LaPt2Zn2 (P4/mmm) was studied in MACE-MPA-0 (machine-learned potential), where its formation energy from the elements equals -0.8 eV/atom.

Within PET-MAD-S 1.6 (machine-learned potential), CaMg2Al6C6 (P-31m) is found to have a formation energy from the elements of -0.3 eV/atom.

MgZrPbO5 (P-1) was studied in SevenNet-0 (machine-learned potential), where its formation energy from the elements equals -2.2 eV/atom.

Within r²SCAN+rVV10, Pt3SSe5 (P3m1) is found to have a formation energy from the elements of -0.5 eV/atom.